W3Ta4Ti4(1 0 0) (C2/m), 14.4 Å slab by PBEsol => electronic DOS in a window of about ±0.2 eV centered on the Fermi energy 1.306 states/eV per atom
hexagonal zirconium monoxide(10-10), 7.6 Å slab by HISS => electronic DOS in a window of about ±0.2 eV centered on the Fermi energy 0.366 states/eV per atom
Y5RuAg4 (P4/mmm), (110) surface, 9.9 Å film by r2SCAN => electronic DOS in a window of about ±0.2 eV centered on the Fermi energy 0.801 states/eV per atom
WTa5(1 1 0) (P4/mmm), 4.6 Å slab by r2SCAN (remark: doubtful) => electronic DOS in a window of about ±0.2 eV centered on the Fermi energy 1.230 states/eV per atom
B2 thorium monoselenide(1 1 0), 15.3 Å slab by HSE06 => electronic DOS in a window of about ±0.2 eV centered on the Fermi energy 0.686 states/eV per atom
Pt3Rh(1 0 0) (I4/mmm), 9.7 Å slab by r2SCAN => electronic DOS in a window of about ±0.2 eV centered on the Fermi energy 1.749 states/eV per atom
Hf6GaSb2 (P-62m), (10-10) surface, 13.0 Å film by PBEsol => electronic DOS in a window of about ±0.2 eV centered on the Fermi energy 0.913 states/eV per atom
In2Te (Cmcm) by MS0 => electronic DOS in a window of about ±0.2 eV centered on the Fermi energy 0.390 states/eV per atom
TaNbNi (Fmmm), (110) surface, 4.2 Å film by PBEsol => electronic DOS in a window of about ±0.2 eV centered on the Fermi energy 1.304 states/eV per atom
Rh3MnSc2(1 0 0) (Cmmm), 6.5 Å slab by PBEsol => electronic DOS in a window of about ±0.2 eV centered on the Fermi energy 0.595 states/eV per atom, spin polarization around the Fermi energy -10.67 %, maximum site-projected spin moment 4.067 μB
Mo6V(0001) (R-3m), 12.6 Å slab by PBEsol => electronic DOS in a window of about ±0.2 eV centered on the Fermi energy 0.854 states/eV per atom
NbFeGe2(1 0 0) (P4/nmm), 3.6 Å slab by HSE06 => electronic DOS in a window of about ±0.2 eV centered on the Fermi energy 0.309 states/eV per atom, spin polarization around the Fermi energy 2.70 %, maximum site-projected spin moment 2.723 μB
Pt2YCa(1 1 0) (Fm-3m), 9.7 Å slab by optB88-vdW (remark: doubtful) => electronic DOS in a window of about ±0.2 eV centered on the Fermi energy 0.460 states/eV per atom
Nb2Co, (101) film, about 10 Å thick by HSE06 => electronic DOS in a window of about ±0.2 eV centered on the Fermi energy 0.744 states/eV per atom
SrAu2AgZn2 (P-3m1), (10-10) surface, 3.9 Å film by MS-B86bl (remark: doubtful) => electronic DOS in a window of about ±0.2 eV centered on the Fermi energy 0.237 states/eV per atom
FeCo3Ge (Cmcm), (001) surface, 7.9 Å film by PBEsol => electronic DOS in a window of about ±0.2 eV centered on the Fermi energy 0.835 states/eV per atom, spin polarization around the Fermi energy -52.48 %, maximum site-projected spin moment 2.894 μB